Formula, Symmetry, Case, Method, Remark, Result
"hydrogenated amorphous silicon carbonitride (a-SiCN:H, 21 at.% H, Si46N32C26H28 cell)", -, "reaction Si-C + H2O → Si-OH + H-C of one molecule with one Si-C bond, at one 1.92 Å bond picked as typical, with the attacked Si bonded to 1 H, 1 N and 2 C, and the leaving C to 4 Si at angles of 97°, 111° and 119° to the bond, in the product", r2SCAN+rVV10, the glass is a bond-switching model, Bader charge on the attacked Si atom 2.97 e; atoms-in-molecules (AIM) net charge of the leaving carbon -2.20 e; QTAIM charge of the molecule's O atom -1.52 e; Bader charge on the transferred H atom 0.12 e
gaseous MnBr, -, name: manganese monobromide, ωB97M-V//ωB97X-D3(BJ), "the quintet is spin-contaminated, so the true gap may differ much", relative electronic energy of the quintet state (septet = 0) 0.22 eV
α-GaN, -, "(O_N–F_i) defect complex, charge +1, spin 1/2, about C1 symmetry, nucleus: N with 3 Ga at 1.89 to 1.95 Å, with the most spin", r2SCAN on HSE06 geometries, this charge is never the stable one, ¹⁴N nuclear quadrupole coupling constant 3.90 MHz; N↑ − N↓ in the atom's Voronoi cell 0.796 electrons
surface step MoF6* + H* → MoF5* + HF* on an Mo(110) slab carrying 5.3 preadsorbed H atoms per nm², -, supercell area of 1.12 nm², optB88-vdW//rev-vdW-DF2, "the same calculation in rev-vdW-DF2 missed its lab check on clean surfaces' barriers; only an estimate, as no saddle converged; further bonds break past the saddle", ΔE‡ from the separately adsorbed reactants 0.97 eV
gas-phase reaction WCl2(NH2)4 → WCl(NH2)4 + Cl, -, -, a collision-limit estimate on ωB97M(2)//PBE0-D3(BJ), not checked against measurements, log10 of an upper bound on the high-pressure rate constant in s⁻¹ at 200 °C -9.3; log10 of an upper bound on the high-pressure rate constant in s⁻¹ at 300 °C -4.6; log10 of an upper bound on the high-pressure rate constant in s⁻¹ at 400 °C -1.3
gas-phase dissociative ionization e⁻ + ZrEtCl3 → ZrEtCl2 + Cl⁺ + 2 e⁻, -, -, ωB97M-V//ωB97X-D3(BJ), not checked against measurements, thermodynamic energy threshold E_thr at 0 K 18.05 eV
TiN, "Fm-3m, #225", Ti-site Ta at the energy barrier top for 1/2[1-10] shear on (110), PBEsol on r2SCAN geometries, not checked against measurements, "ΔE_seg (site adjacent to the fault plane, nearest position, negative = segregation favored) -0.133 eV"
Ti2AlC, "P6_3/mmc, #194", "migration of the O interstitial, direction of highest diffusivity, in the (001) plane, exposed to O2 at 1 bar, treated as a dilute solid solution with no compound precipitation", PBEsol + harmonic transition-state theory on rescaled r2SCAN geometries and vibrations, "not checked against measurements; one saddle of the network is mostly a move of host atoms, with an assumed prefactor; reaching this path from the most stable site may cost more; beyond the dilute limit, so only a formal value", log₁₀ of the permeability Φ (atoms m⁻¹ s⁻¹) at 100 °C 52.9; log₁₀ of the permeability Φ (atoms m⁻¹ s⁻¹) at 400 °C 37.2; log₁₀ of the permeability Φ (atoms m⁻¹ s⁻¹) at 800 °C 30.1
CH3CHO(ads) on Ir(111), -, -, detailed balance with unit sticking on rev-vdW-DF2, this method missed its lab check on binding energies, log10 k_des (s⁻¹) at 200 °C 9.1; log10 k_des (s⁻¹) at 300 °C 10.6; log10 k_des (s⁻¹) at 400 °C 11.7
monoclinic HfO2, "P2_1/c, #14", "Fe_i defect, charge +1, spin 3/2, about Ci symmetry, nucleus: Fe with 4 O at 2.01 to 2.04 Å and 2 Hf at 2.48 Å, part of the defect and with the most spin", PBEsol on HSE06 geometries, "transition-metal guests' couplings missed their lab check; the orbital term is left out, and may be large", A_iso(⁵⁷Fe) -12.3 MHz; b(⁵⁷Fe) in A∥ = a + 2b -8.54 MHz
Rh vacancy on the Si-terminated (011) surface of MnP-type RhSi, -, "unreconstructed surface, lowest-energy termination", PBEsol + transition-state theory with r2SCAN vibrations, the same calculation in r2SCAN missed its lab check on pure metals' adatoms; a lower path may exist, "log10 D_defect (cm²/s) at 300 °C, ⊥ [100] -19.4; log10 of the surface mass-transport diffusivity δD (cm³/s) at 100 °C across [100], stoichiometric crystal -56.8; log10 of the surface mass-transport diffusivity δD (cm³/s) at 300 °C across [100], stoichiometric crystal -39.7; log10 of the surface mass-transport diffusivity δD (cm³/s) at 400 °C across [100], stoichiometric crystal -35.0"
polar o-ZrO2 co-doped on the cation sublattice with In (6.25%) and Ta (6.25%), -, "unstressed, a single quasi-random Zr28In2Ta2O64 supercell, uniform P reversal in which polar and spacer layers trade places", r2SCAN+rVV10, this method missed its lab check; another path to the same state is lower; real films switch at far lower fields, "intrinsic coercive field from the maximum slope of the switching path, forward 13.6 MV/cm; E_c (intrinsic, max. path slope, backward) 13.4 MV/cm"